Simulation summary

gas-phase dissociative electron attachment e⁻ + SnCl3(OtBu) → SnCl3⁻ + OtBu by PBE0-D3(BJ)//ωB97X-D3(BJ) (remark: not checked against measurements) → thermodynamic energy threshold E_thr at 0 K -1.00 eV